According to B2GP-PLYP-D3(BJ)//ωB97X-D3(BJ), the gas-phase dissociative electron attachment e⁻ + MoMeF5 → MoF5⁻ + CH3 (remark: not checked against measurements) has a thermochemical onset at 0 K of -2.19 eV.

According to r²SCAN-D4//ωB97X-D3(BJ), the gas-phase dissociative ionization e⁻ + W(CO)2(NH3) → W(CO)(NH3)⁺ + CO + 2 e⁻ (remark: not checked against measurements) has a thermochemical onset at 0 K of 8.44 eV.

At the ωB97M-V//ωB97X-D3(BJ) level, the gas-phase dissociative electron attachment e⁻ + SiCl2(NHtBu) → SiCl(NHtBu) + Cl⁻ (remark: not checked against measurements) shows a thermochemical onset at 0 K of -1.00 eV.

At the PBE0-D3(BJ)//ωB97X-D3(BJ) level, the gas-phase dissociative ionization e⁻ + WCl5(OiPr) → WCl5⁺ + OiPr + 2 e⁻ (remark: not checked against measurements) shows a thermochemical onset at 0 K of 11.42 eV.

At the PBE0-D3(BJ)//ωB97X-D3(BJ) level, the gas-phase dissociative electron attachment e⁻ + MoCpH(CO)2 → MoH(CO)2 + Cp⁻ (remark: not checked against measurements; a ground state's spin is unsure) shows a thermochemical onset at 0 K of 2.51 eV.

According to CCSD(T)//ωB97X-D3(BJ), the gas-phase dissociative ionization e⁻ + SiH(OMe)3 → SiH(OMe)2⁺ + OCH3 + 2 e⁻ (remark: not checked against measurements) has a thermochemical onset at 0 K of 11.62 eV.

According to ωB97M-V//ωB97X-D3(BJ), the gas-phase dissociative ionization e⁻ + IrMe3 → IrMe2 + CH3⁺ + 2 e⁻ (remark: not checked against measurements) has a thermochemical onset at 0 K of 12.33 eV.

According to ωB97M-V//ωB97X-D3(BJ), the gas-phase DEA reaction TeOF4 + e⁻ → TeOF3⁻ + F (remark: not checked against measurements) has a thermochemical onset at 0 K of -1.62 eV.

According to ωB97M-V//ωB97X-D3(BJ), the gas-phase electron-impact dissociative ionization e + MoO2Cl(OH) → MoO2(OH)⁺ + Cl + 2e (remark: not checked against measurements) has a thermochemical onset at 0 K of 13.23 eV.

According to ωB97M-V//ωB97X-D3(BJ), the gas-phase dissociative ionization e⁻ + SiMe3(SH) → SiMe2(SH)⁺ + CH3 + 2 e⁻ (remark: not checked against measurements) has a thermochemical onset at 0 K of 10.10 eV.

According to ωB97M-V//ωB97X-D3(BJ), ion-pair production in the gas phase (e + Al(O)H → AlH⁺ + O⁻ + e) (remark: not checked against measurements) has a thermochemical onset at 0 K of 11.82 eV.

According to PBE0-D3(BJ)//ωB97X-D3(BJ), the gas-phase DEA reaction Co(O)H + e⁻ → CoO⁻ + H (remark: not checked against measurements; a ground state's spin is unsure) has a thermochemical onset at 0 K of 0.90 eV.

At the r²SCAN-D4//ωB97X-D3(BJ) level, the gas-phase dissociative ionization e⁻ + Y(iPr-fmd) → Y + iPr-fmd⁺ (rearranged) + 2 e⁻ (iPr-fmd: N,N'-diisopropylformamidinato) (remark: not checked against measurements; an atom's spin-orbit lowering may be too small) shows a thermochemical onset at 0 K of 10.12 eV.

At the B2GP-PLYP-D3(BJ)//ωB97X-D3(BJ) level, the gas-phase dissociative electron attachment e⁻ + HfCl4(NHMe2) → HfCl3(NHMe2)⁻ + Cl (remark: not checked against measurements) shows a thermochemical onset at 0 K of 4.40 eV.

At the ωB97M-V//ωB97X-D3(BJ) level, the gas-phase dissociative electron attachment e⁻ + ScCl2(NEtMe) → ScCl2 + NEtMe⁻ (remark: not checked against measurements) shows a thermochemical onset at 0 K of 3.21 eV.

At the CCSD(T)//ωB97X-D3(BJ) level, the gas-phase DEA reaction HNCO + e⁻ → NCO⁻ + H (parent molecule: isocyanic acid) (remark: not checked against measurements) shows a thermochemical onset at 0 K of 1.14 eV.

At the r²SCAN-D4//ωB97X-D3(BJ) level, ion-pair dissociation of gaseous BF into B⁺ and F⁻ by electron impact (remark: not checked against measurements) shows a thermochemical onset at 0 K of 13.20 eV.

At the B2GP-PLYP-D3(BJ)//ωB97X-D3(BJ) level, the gas-phase dissociative ionization e⁻ + GaMe2(NMe2) → GaMe2⁺ + NMe2 + 2 e⁻ (remark: not checked against measurements) shows a thermochemical onset at 0 K of 9.35 eV.

At the PBE0-D3(BJ)//ωB97X-D3(BJ) level, the gas-phase dissociative electron attachment e⁻ + TiCl3I → TiCl3 + I⁻ (remark: not checked against measurements) shows a thermochemical onset at 0 K of -0.59 eV.

According to B2GP-PLYP-D3(BJ)//ωB97X-D3(BJ), the gas-phase dissociative electron attachment e⁻ + 2-C4F8 → CF3CFCF⁻ + CF3 (parent molecule: (E)-octafluoro-2-butene) (remark: not checked against measurements) has a thermochemical onset at 0 K of 1.60 eV.

At the r²SCAN-D4//ωB97X-D3(BJ) level, the gas-phase dissociative electron attachment e⁻ + Ru(cod)(CO)3 → Ru(cod)(CO)2⁻ + CO (cod: 1,5-cyclooctadiene) (remark: not checked against measurements) shows a thermochemical onset at 0 K of 0.30 eV.

According to PBE0-D3(BJ)//ωB97X-D3(BJ), the gas-phase ion-pair formation e⁻ + TiF3Cl → TiF3⁺ + Cl⁻ + e⁻ (remark: not checked against measurements) has a thermochemical onset at 0 K of 9.86 eV.

According to r²SCAN-D4//ωB97X-D3(BJ), the ionizing collision of an electron with a free NHF2 molecule producing NF2 + H⁺ + 2e (remark: not checked against measurements) has a thermochemical onset at 0 K of 16.45 eV.

According to B2GP-PLYP-D3(BJ)//ωB97X-D3(BJ), the gas-phase dissociative ionization e⁻ + SeMe(NHMe) → Se(NHMe)⁺ + CH3 + 2 e⁻ (remark: not checked against measurements) has a thermochemical onset at 0 K of 10.20 eV.